InGaZnO4 in the amorphous state, In atom (bonded to 6 O at 2.11 to 2.28 Å), undefected host, quenched structure no. 5 by HSE06 on r²SCAN geometries (remark: such values missed their lab check, which had only other elements; a learned potential made the glass) → C_Q (e²qQ/h) of ¹¹⁵In -154 MHz